Calculated properties

crystal & space group & case & method & remark & result \\
\hline
bare α-quartz SiO2(0001), closed by siloxane bridges & - & one impact of a neutral 25 eV Ar atom, incident along the normal, aimed at a point 0.1 Å from the highest Si atom, on a line that passes 1.57 Å from O at the top and 1.51 Å from O 0.1 Å below the top, slab at 0 K, depths below the host's highest atom, negative above it & r2SCAN molecular dynamics & one trajectory, not a mean & kinetic energy (KE) of the substrate atoms at a simulation time of 1.2 fs 0.00 eV; kinetic energy (KE) of the substrate atoms at a simulation time of 7.1 fs 0.00 eV; kinetic energy (KE) of the substrate atoms at a simulation time of 13.1 fs 0.02 eV; kinetic energy (KE) of the substrate atoms at a simulation time of 19.5 fs 0.70 eV; kinetic energy (KE) of the substrate atoms at a simulation time of 24.4 fs 4.07 eV; kinetic energy (KE) of the substrate atoms at a simulation time of 38.5 fs 13.18 eV \\
diamond (carbon) & - & Al substitutional paired with interstitial C, in its lowest form at each charge & DFT-HSE06 & the spin is unsure & Fermi level above E_V at which the stable charge state changes between 0 and -1, for a hydrostatic volume change of -1.5% 2.600 eV; Fermi level above E_V at which the stable charge state changes between 0 and -1, for a hydrostatic volume change of +1.5% 2.461 eV; defect level (0/-1) above E_v with -2% biaxial strain in the (001) plane, in the energetically preferred orientation 2.326 eV; defect level (0/-1) above E_v with +2% biaxial strain in the (001) plane, in the energetically preferred orientation 2.265 eV; Fermi level above E_V at which the stable charge state changes between 0 and -1, for the lowest-energy defect orientation at -1% strain under uniaxial stress along [110] 2.496 eV; Fermi level above E_V at which the stable charge state changes between 0 and -1, for the lowest-energy defect orientation at +1% strain under uniaxial stress along [110] 2.441 eV \\
4H-carborundum & P63mc & C-on-Si antisite defect paired with vanadium on the Si site, 4H polytype, charge +1, Cs symmetry, local vibrational mode: the 6th highest of 6 found about its light atoms, mainly a stretch of C-C, in a phonon gap & DFT-r2SCAN & its lab check passed, but had no case like this; the defect has a further local mode, which wasn't calculated & harm. freq. 653 cm⁻¹; harmonic vibrational wavenumber after ¹²C → ¹³C isotopic substitution of the defect's C 646 cm⁻¹; harmonic wavenumber for ¹²C → ¹³C substitution at a site 1.67 Å from the C atom of the defect 644 cm⁻¹ \\
amorphous oxide with a metal composition of In:Ga:Zn = 3:2:1 & - & O atom (neighbours Zn at 1.98 Å (which has 4 O), In at 2.09 Å (5 O), In at 2.15 Å (5 O), In at 2.43 Å (5 O); 2.58 Å from the defect) at interstitial H (charge -1; as H on metal; nearest metals Zn at 1.8 Å, In at 1.8 Å, In at 2.7 Å, Zn at 3.3 Å and Zn at 3.3 Å) & LAK ΔSCF on r2SCAN geometries & not checked against measurements; a learned potential made the glass; usually not the lowest form at this charge; without the cell's charged background, about 0.2 eV higher per unit of positive charge & O 1s core-level shift (CLS) from the mean O binding energy in the pristine film -0.20 eV \\
amorphous oxide with a metal composition of In:Ga:Zn = 2:3:1 & - & Ga atom (bonded to 4 O; 3.45 Å from the defect) at an O vacancy holding one H (charge +1; as H on metal; the missing O was bonded to 1 In, 1 Ga and 1 Zn; nearest metals In at 1.7 Å, Zn at 2.1 Å, Ga at 2.4 Å, In at 3.2 Å and In at 3.4 Å) & DFT-r2SCAN & such values missed their lab check; a learned potential made the glass; includes a lasting rearrangement of the glass & ⁷¹Ga quadrupole coupling constant (C_Q) -14.0 MHz; EFG tensor asymmetry 0.77 \\
hydroxylated α-Al2O3 (0001) with a bridging OH density of 15.3 nm⁻² & - & reaction O-H* + Al(iBu)3 → O-Al(iBu)2* + isobutane (first ligand exchange), 1.37 nm² cell & rev-vdW-DF2//r2SCAN+rVV10 & not checked against measurements & reactant E_ad (negative for exothermic adsorption) -1.59 eV; overall reaction energy ΔE (isolated reactants → isolated products) -2.67 eV; energy of the separated products relative to the separated reactants for the best site identified -2.81 eV; pre-desorption reaction energy E_rxn (vs. separated reactants) -3.11 eV; ΔE for desorption of the volatile product 0.44 eV \\
bare (111)-oriented iridium surface & - & C atom (in C5O5W; bonded to O and W, and to Ir of the surface; one of 2 alike) of the adsorbed product of the step W(CO)6 → W(CO)5* + CO*, coverage 0.98 per nm² & r2SCAN+rVV10 & the product may have lower forms & r(C-O) 1.17 Å; r(C-W) 2.19 Å; d(C–Ir_surf) 2.02 Å; height above the topmost non-hydrogen atom of the adsorbate-free surface 2.2 Å \\
amorphous oxide of In and Zn in the atomic ratio 5:1 & - & 102 O atoms, defect-free, quenched sample 5 & DFT-r2SCAN & not checked against measurements; a learned potential made the glass & standard deviation of per-atom O 1s binding-energy shifts in the initial-state approximation 0.31 eV; most negative initial-state O 1s XPS chemical shift from the mean binding energy -0.65 eV; highest initial-state O 1s core-level shift (CLS) with respect to the atoms' mean binding energy 0.92 eV \\